With GGA-PBEsol, we obtain for orthorhombic PtSi (uniaxially strained by +2% along [100], zero transverse strain) an average DOS within approximately ±0.2 eV of the Fermi level of 0.241 states/eV per atom, a strain energy of 5.301 meV per atom and an axial stress under uniaxial loading (tensile positive) of 5.447 GPa.
With GGA-PBEsol, we obtain for C₂HfZr (No. 166) ((0001)-plane biaxial strain: -1%) (remark: without LO-TO splitting) a highest Γ-point phonon frequency of 691 1/cm.
Calculations on B₂FeMnO₆ (No. 2) with PBE+U yield a maximum site-projected spin moment of 4.340 Bohr magnetons.
With PET-OMat-S (machine-learned potential), we obtain for Mn2NiZnAl4 (Pmmm) an E_form of -0.30 eV atom⁻¹.
With RPBE, we obtain for Bi₅Hf₃La (No. 189) (1.5 GPa) an average DOS within approximately ±0.2 eV of the Fermi level of 0.516 states/eV per atom.
Calculations on Hf₅N₆Zr (No. 189) (uniaxially strained by +0.75% along [0001]) with CHGNet 0.3.0 (machine-learned potential) yield a volume of 11.8 Å^3/atom.
With revPBE, we obtain for TiCoNi2Si8 (Cmmm) (remark: doubtful: it includes the strain energy of another functional's geometry) an E_form of -0.18 eV atom⁻¹.
Calculations on AlInSb₆Tl₄ (No. 8) with GGA-PBEsol yield an average DOS within approximately ±0.4 eV of the Fermi level of 0.132 states/eV per atom.
With GGA-PBEsol, we obtain for Al₂MnO₄ spinel a calculated minimum direct energy gap of 2.222 eV.
Calculations on PdSiW (No. 62) with r²SCAN yield a calculated band gap of 0.00 eV.
With GGA-PBEsol, we obtain for Mg5ZnO6 (Cmmm) (+1% biaxial strain in the (001) plane, other dimensions held) an ε_s of 12.7.
With PET-OMat-S (machine-learned potential), we obtain for WMo2N3 (P63/mmc) a G_Hill of 219.2 GPa, an aggregate Young's modulus Y (VRH) of 543.7 GPa, an elastic constant C11 of 555.3 GPa, an elastic constant C12 of 217.7 GPa, an elastic constant C13 of 217.3 GPa and an elastic constant C33 of 752.4 GPa.